DFT results

* hexagonal La2O3 (space group No. 164), Ge-N pair (Ge_La–N_O), charge +3, spin 1/2, on the O site with 4 La at a mean 2.39 Å, about C1 symmetry, nucleus: La with 6 O at 2.29 to 2.76 Å and 1 N at 2.71 Å, 2.71 Å from the atom with the most spin: DD-PBE0 on HSE06 geometries (remark: the isotropic part lacks core polarization) isotropic hyperfine constant a_iso of ¹³⁹La -5.22 MHz, b(¹³⁹La) (A∥ = a_iso + 2b) 4.06 MHz